We ran SCAN on LuAlO3 (space group P21/m) and found that its theoretical Eg is 4.59 eV. We ran SevenNet-0 (machine-learned potential) on beta-molybdenum digermanide (space group I4/mmm) (-1.6% axial strain in the [001] direction) (remark: without LO-TO splitting) and found that its top zone-centre optical mode is 218 cm^-1. When Ba2P (space group Fm-3m) is calculated with HSE, the lowest ω_opt(Γ) (< 0 if imaginary) is 80.63 cm^-1. When ZnSc2Zr (space group P4/mmm) is calculated with PET-MAD-S 1.6 (machine-learned potential), the average volume per atom is 21.4 Å³/atom. When Pt2Zn2Sn (space group P-3m1) is calculated with MS1, the ΔHf is -0.41 eV atom⁻¹. When Ga2SiSe (space group I-42d) ((100) in-plane biaxial strain of +0.5%) is calculated with DFT-LDA, the average volume per atom is 22.7 Å³/atom. When Sr2OI2 (space group Ibam) (+2% biaxial (100) strain at constant perpendicular cell length) is calculated with r²SCAN, the lowest ω_opt(Γ) (< 0 if imaginary) is 35.37 cm^-1, the ⟨ε∞⟩ is 3.573 and the isotropically averaged refractive index n(λ → ∞) is 1.890. When SrAu2Zn (space group R-3m) is calculated with optPBE-vdW, the average volume per atom is 24.1 Å³/atom. We ran vdW-DF-cx+U on In3Cr2NiO6 (space group C2/m) (remark: not the ground state) and found that its density of states within about 0.4 eV of the Fermi energy is 0.308 states/eV per atom, its near-EF spin polarization is 84.42 % and its highest spin moment of any atom is 2.928 μ_B. We ran PET-OMAD-S (machine-learned potential) on BaSr2Si6 (space group R-3) and found that its ΔHf is -0.41 eV atom⁻¹. We ran r2SCAN+rVV10 on CoCuAu8 (space group Cmmm) (remark: not the ground state) and found that its theoretical Eg is 0.00 eV. When TiIrNiZn (space group I-4m2) is calculated with HSE, the ΔHf is -0.65 eV atom⁻¹.